| formula | symmetry | system | method | remark | result |
|---|---|---|---|---|---|
| isolated Mo atom on free-standing monolayer 1H-MoS2 stretched biaxially by 2%, with two closest-spaced S vacancies on opposite faces | - | activated state for permeation through the membrane | r²SCAN+rVV10 | - | normal distance to the central plane of the 2D layer 0.39 Å; net atomic charge of Mo from Bader analysis 0.25 e; Hirshfeld magnetic moment of Mo 0.00 μB; M_tot 0 μB; shortest Mo–Mo interatomic distance 2.21 Å; shortest Mo-S distance 2.71 Å |
| an isolated pair of neutral He and Ne atoms | - | lowest electronic state found, relative to the separate atoms | scalar-relativistic Hartree-Fock | the same calculation in r2SCAN missed its lab check on noble gases' repulsion below 80 eV | interatomic potential energy U(r) at r = 1.2 Å 4.695 eV; interatomic potential energy U(r) at r = 1.3 Å 3.070 eV; interatomic potential energy U(r) at r = 1.4 Å 2.002 eV; interatomic potential energy U(r) at r = 1.5 Å 1.301 eV; interatomic potential energy U(r) at r = 1.6 Å 0.844 eV; interatomic potential energy U(r) at r = 1.8 Å 0.352 eV |
| dissociation of adsorbed Si3H8 into adsorbed SiH3SiH2SiH2 and H on O-covered, Si-terminated tetragonal MoSi2(112) (12.1 O nm⁻²) | - | A = 1.24 nm² | RPBE//rev-vdW-DF2 | the surface itself rearranges; the layer has a lower arrangement that the search missed; may include a further rebuilding of the surface; the saddle is mainly another motion than the bond's breaking; the reactant is unbound in this method, so this means little | forward activation barrier from the adsorbed reactant 0.91 eV |
| aqueous Ge–Ge hydrolysis of the germanium model cluster Ge(OH)3–GeH3 | - | 3 additional explicit water molecules, pure water, associative mechanism | r²SCAN-D4/SMD//B3LYP-D4 | this method missed its lab check; ωB97M-V's barriers for Ge and SiGe are far above those from measured etch rates | ΔG‡ at 25 °C (maximum rise in G from the reactants or any prior minimum) 143.3 kJ mol⁻¹; decadic logarithm of the Eyring–Polanyi rate per bond in s⁻¹ at 25 °C in neat water -12.3 |
| InP | - | Sb_In, defects of charge +2 at 1 × 10²⁰ cm⁻³, no scattering by free electrons or holes | HSE06 (partly with r²SCAN force constants) + T-matrix and Boltzmann transport | the same calculation in r2SCAN missed its lab check on dopants that give free carriers; the defect's scattering is probably a little low | phonon thermal conductivity at 300 K with mean free paths limited to 20 nm by boundary scattering 4.21 W m-1 K-1; phonon thermal conductivity at 300 K with mean free paths limited to 100 nm by boundary scattering 10.5 W m-1 K-1; phonon thermal conductivity at 300 K with mean free paths limited to 1000 nm by boundary scattering 25.3 W m-1 K-1 |
| gaseous SiCl(NMe2)3 | - | name: chlorotris(dimethylamino)silane | ωB97X-D3(BJ) | - | charge on the Si atom from Hirshfeld population analysis (HPA) 0.44 e; charge on the Cl atom from Hirshfeld population analysis (HPA) -0.17 e; net Hirshfeld charge of each dimethylamido group -0.09 e |
| gas-phase dissociative ionization e⁻ + ZnEt(NEt2) → ZnEt⁺ + NEt2 + 2 e⁻ | - | - | B2GP-PLYP-D3(BJ)//ωB97X-D3(BJ) | not checked against measurements | thermochemical threshold at 0 K 9.97 eV |
| t-phase HfO2 (space group P42/nmc) with 12.5 cation% La and 12.5 cation% Nb | - | stress-free, Hf24La4Nb4O64 SQS supercell, one configuration | r²SCAN+rVV10 | - | average Bader charge per La atom 2.16 e; average Bader charge per Hf atom 2.74 e; average Bader charge per Nb atom 2.83 e; average Bader charge per O atom -1.34 e |
| gaseous SiCl4(NHMe2)⁺ | - | doublet, in loosely held pieces, cation of: tetrachloro(dimethylamine)silicon | ωB97X-D3(BJ) | - | charge on the Si atom from Hirshfeld population analysis (HPA) 0.35 e; minimum Hirshfeld atomic charge q(Cl) -0.08 e; highest net charge on an individual chlorine atom from Hirshfeld population analysis -0.02 e; net Hirshfeld spin population at the Si site 0.00; least positive Hirshfeld spin population of any chlorine atom 0.00; maximum Hirshfeld atomic spin population for Cl 0.01 |
| HfSiO4 | I4_1/amd | F_O, charge 0, spin 1/2, about Cs symmetry, nucleus: O with 1 Si at 1.65 Å and 2 Hf at 2.15 to 2.18 Å, 2.65 Å from the atom with the most spin | HSE06 | this charge is never the stable one | ¹⁷O A_iso -68.3 MHz; ¹⁷O axial hyperfine parameter b with A∥ = a + 2b -10.6 MHz; ∫(ρ↑ − ρ↓) dV over the atom's Voronoi cell 0.079 electrons; integrated s spin density inside the atomic PAW sphere 0.008 electrons; Np↑ − Np↓ in the atom's PAW sphere 0.047 electrons |
| Nb substituting for Ti at the head-to-tail 90° (101) domain wall in tetragonal PbTiO3 | - | charge state +1, defect at fractional coordinates (0.5, 0.5, 0.5) of the nonpolar parent cell, one defect per 89 Å² of domain wall | PBEsol on r²SCAN+rVV10 geometries | not checked against measurements; the periodic cell distorts the wall's potential step; uncorrected for its images' field, which can attract the wall | defect binding energy at the domain wall, where positive values favour binding 0.063 eV; magnitude of the energy change of the defect from one domain to the other 0.003 eV |
| one Bi atom on free-standing graphene with a six-atom hole (one ring) whose 6 rim atoms each carry one H | - | - | r²SCAN+rVV10 | not checked against measurements; assumes that the spin changes freely | trans-sheet penetration energy barrier measured from the as-landed position 1.95 eV |
| decomposition of adsorbed Rh(CH2CHCH2)(CO)2 to adsorbed Rh(CO)2 and adsorbed CH2CHCH2 on the Rh(211) surface | - | - | rev-vdW-DF2 | this method puts whole depositions too far uphill | ΔEr (each adsorbed species calculated separately) -0.41 eV |
| MgO | - | P_Mg, defects of charge +3 at 1 × 10²⁰ cm⁻³, no scattering by free electrons or holes | PBEsol (partly with r²SCAN force constants) + T-matrix and Boltzmann transport | the same calculation in r2SCAN missed its lab check on dopants that give free carriers | mean rate of pure mass-difference scattering of phonons by defects at 2 THz 0.0078 ns⁻¹; mean rate of pure mass-difference scattering of phonons by defects at 3 THz 0.045 ns⁻¹; mean rate of pure mass-difference scattering of phonons by defects at 4 THz 0.17 ns⁻¹; mean rate of pure mass-difference scattering of phonons by defects at 6 THz 1.6 ns⁻¹; mean rate of pure mass-difference scattering of phonons by defects at 8 THz 15 ns⁻¹; mean rate of pure mass-difference scattering of phonons by defects at 12 THz 5.3 ns⁻¹ |
| amorphous TiO2 with 4.1 OH/nm² | - | tetrakis(dimethylamido)hafnium adsorbed on a full inhibitor layer of 3-hexyne (bound by hexyne + H* → C6H11*; 2.7 per nm²), less one molecule per cell,, supercell area of 1.46 nm² | transition-state theory on HSE06-D3(BJ)//r²SCAN+rVV10 | not checked against measurements; it binds more strongly between the inhibitors; one patch of a glass that a learned potential made; rates may be too high at low temperature; with estimated vibrations | Arrhenius desorption activation energy of the intact molecule at 250 °C 0.82 eV; 150 °C rate constant for desorption as the intact molecule, as log10(k/s⁻¹) 9.3; 250 °C rate constant for desorption as the intact molecule, as log10(k/s⁻¹) 11.2; 350 °C rate constant for desorption as the intact molecule, as log10(k/s⁻¹) 12.5 |
| β-Ga2O3 | - | N_O-v_O associate, charge +2, spin 1/2, on the O site with 4 Ga at a mean 2.01 Å and the O site with 3 Ga at a mean 1.87 Å, about C1 symmetry, nucleus: Ga with 4 O at 1.83 to 1.87 Å, 3.33 Å from the atom with the most spin | HSE06 | - | CQ(⁶⁹Ga) -16.9 MHz; asymmetry parameter η 0.66; ∫(ρ↑ − ρ↓) dV over the atom's Voronoi cell -0.001 electrons; Np↑ − Np↓ in the atom's PAW sphere -0.001 electrons |
| amorphous Ta2O5 with 4.7 OH/nm² | - | reaction O-H* + HfCl4 → O-HfCl3* + HCl at a full inhibitor layer of trimethoxy(propyl)silane (bound by Si(nPr)(OMe)3 + H* → SiC5H13O2* + CH4O; 1.6 per nm²), 1.27 nm² surface unit cell, gas-phase pressure of 10 Pa | transition-state theory on r²SCAN+rVV10 | not checked against measurements; one patch of a glass that a learned potential made; the slab has a lower form; with estimated vibrations | log10 of net reaction events per site per second at 150 °C, disregarding competing reactions 4.1; log10 of net reaction events per site per second at 250 °C, disregarding competing reactions 4.1; log10 of net reaction events per site per second at 350 °C, disregarding competing reactions 4.1 |
| BH2OC(CH3)(CHC(CH3)(O))* → BHOC(CH3)(CHC(CH3)(O))* + H* on Mo(110) | - | - | r²SCAN+rVV10//rev-vdW-DF2 | not checked against measurements | ΔEr (each adsorbed species calculated separately) -0.08 eV |
| W segregated to the coincidence interface between Ru(0001) and Ta-terminated TaN(0001) in the WC structure | - | solute replacing the most open Ru atom, one per 1.01 nm², 16:13 surface-cell coincidence, 13.9° rotation, strain on TaN 2.2% and 2.2% | r2SCAN | not checked against measurements; an idealized interface, with no sites tried inside the TaN | impurity segregation energy with respect to the substitutional position in bulk Ru (negative = attractive) 0.18 eV |
| dissociation of adsorbed SiCl2 into adsorbed SiCl and an adsorbed Cl atom on Si-terminated PtSi(011) (axes b < a < c) | - | - | r²SCAN+rVV10//rev-vdW-DF2 | the same calculation in rev-vdW-DF2 missed its lab check | forward activation barrier from the adsorbed reactant 0.35 eV; transition-state energy referenced to the vapor-phase reactant -2.08 eV |
| electron-attachment-induced PF3 loss from gas-phase Rh(PF3)4 giving Rh(PF3)3⁻ | - | - | r²SCAN-D4//ωB97X-D3(BJ) | not checked against measurements | thermochemical threshold at 0 K -1.73 eV |
| hydroxylated α-Al2O3(0001) surface with 15.3 bridging OH groups per nm² | - | band of the symmetric Si-C stretch of CH3 bonded to Si (one mode per cell) at the reacting site after the step O-H* + SiMe3(NMe2) → O-SiMe3* + HNMe2, simulation cell of 1.4 nm² | PBEsol | not checked against measurements; the product may have lower forms; rough, from few k-points | sum of the two in-plane components of the infrared intensity per cell 27 km/mol |
| adsorbed tungsten cluster of 5 atoms on the clean Ta-terminated θ-TaN(0001) surface | - | lowest-energy non-flat-lying structure | PBEsol | - | minimum W-W interatomic distance in the cluster 2.39 Å; shortest adsorbate–Ta(surface) distance 2.55 Å; cluster charge by Bader (QTAIM) partitioning -1.13 e; total Hirshfeld spin moment of the cluster 0.0 μB; energy to detach the cluster from the support with its shape held frozen (positive if bound) 17.81 eV |
| aqueous cleavage of the Si-F bond of Si(OSiH3)3-F (a cluster model of fluorinated SiO2) by water (helped by F⁻) | - | 3 extra explicit H2O, [etchant] = 1 M, associative pathway | PBE0-D3(BJ)/SMD//B3LYP-D4 | this method missed its lab check; the change with temperature is unreliable | log10 of the per-bond transition state theory rate in s⁻¹ at 80 °C in 1 M etchant 2.4 |
| non-polar orthorhombic HfO2 (space group Pbcn) doped with 6.25 cat.% Si | - | stress-free, Hf30Si2O64 SQS supercell, one configuration | r²SCAN+rVV10 | - | volume per cation 35.21 Å3 |
| bare monoclinic ZrO2(-111) | - | N atom (bonded to H and 2 Si, and to Zr of the surface; donating an H bond to O) of intact adsorbed SiMe3(NHSiMe3), coverage 0.75 per nm² | PBEsol ΔSCF on r²SCAN+rVV10 geometries | not checked against measurements; at best metastable, as a reacted form is lower | core-level N 1s binding-energy shift (relative to N bonded to H and 2 Si in gaseous SiMe3(NHSiMe3)) 0.14 eV |
| Si2H6 adsorbed on β-Si3N4(0001) with 6.0 F and 6.0 NH per nm² | - | coverage 0.67 per nm², intact | r²SCAN+rVV10 | - | surface deformation energy 0.00 eV; E(adsorbate in adsorbed geometry) − E(relaxed free adsorbate) 0.00 eV; interaction energy (E_int) of the distorted fragments, adsorbate and surface -0.36 eV; nonlocal dispersion contribution to the adsorption energy -0.24 eV |
| reactant complex of the gas-phase reaction Hf(CH3O)3Cp + C6H5OH → Hf(OC6H5)(CH3O)2Cp + CH3OH | - | singlet; second reactant: a molecular model of a phenolic hydroxyl; surface modeled: an oxidised carbon mask, or a resist | PBE0-D3(BJ)//ωB97X-D3(BJ) | not checked against measurements | H − H(separated reactants) at 298 K -42.7 kJ mol⁻¹ |
| a shorted capacitor of wurtzite Al0.67Sc0.33N (0001) between C-ended TaC(111) electrodes | - | 8 cation planes thick, ordered alloy with zigzag chains of the rarer cation, rock-salt TaC strained to fit the film, abrupt single-domain model | r²SCAN+rVV10 | this method missed its lab check; includes any change in the interface's bonding | change in the interfacial barrier EC − EF on ferroelectric switching (P away from minus toward the electrode) -0.42 eV; n-type Schottky barrier shift for P away from the electrode relative to P toward it, rescaled to a thick ferroelectric layer -0.41 eV; λ_eff -0.017 Å |
| pristine W(110) | - | MoO2Cl2 adsorbed on a full inhibitor layer of bis(dimethylamino)dimethylsilane (bound by SiMe2(NMe2)2 → SiC4H12N* + C2H6N*; 1.3 per nm²), less one molecule per cell,, 1.48 nm² surface unit cell, gas-phase pressure of 10 Pa | transition-state theory on rev-vdW-DF2//r²SCAN+rVV10 | not checked against measurements; with estimated vibrations | log10 θeq of the intact molecule at 400 °C, neglecting reactions 0.0 |
| an adlayer of PF3 on Ru/Si-terminated CsCl-type RuSi(110) | - | 0.97 nm² cell | r²SCAN+rVV10//rev-vdW-DF2 | not checked against measurements; at best metastable in rev-vdW-DF2; a forced packing, past saturation | average E_ads at 7.2 adsorbates/nm², negative for exothermic adsorption -0.71 eV |
| MoN | Pnma | H trapped at a vacancy of Mo | r2SCAN | not checked against measurements | base-10 logarithm of the number of vacancies per host atom needed to bind half of the hydrogen atoms at 100 °C -21.4; base-10 logarithm of the number of vacancies per host atom needed to bind half of the hydrogen atoms at 400 °C -12.1; base-10 logarithm of the number of vacancies per host atom needed to bind half of the hydrogen atoms at 800 °C -7.7 |